We ran PBEsol on anti-site disordering in Cu2Al3 (No. 164) (degree of long-range order η = 0.75, 1 for perfect order, 0 for a random alloy) (remark: a cell changed shape, which a film might not allow) and found that its typical nearest-neighbor distance d(Cu–Cu) is 2.57 Å, its typical shortest Cu–Al distance for each Cu atom is 2.45 Å and its typical nearest-neighbor distance d(Al–Al) is 2.69 Å.